Computed values

At the BLYP+D3(BJ) level, Al10Sb5PAs4 [P1, #1] (remark: doubtful: it includes the strain energy of another functional's geometry) shows an excess enthalpy over a mechanical mixture of Imm2 Al5P3As2 and Imm2 Al5Sb3As2 of 10.71 meV atom⁻¹.
At the DFT-PBEsol level, IrNiSi2 (110) [Pmm2, #25] (4.5 Å film) shows a γ_surf of 1.41 J m⁻².